Computed values

r²SCAN run on ScCu₁₄Al [No. 123] finished: bulk modulus = 146 GPa
r²SCAN run on Ta₄Ag₃Al₄C₂ [No. 160] finished: bulk modulus = 153 GPa
PBEsol run on Zr3O3N2 [P-1] finished: bulk modulus = 169 GPa
PBEsol run on BeV₂O₆ [No. 142] finished: bulk modulus = 52 GPa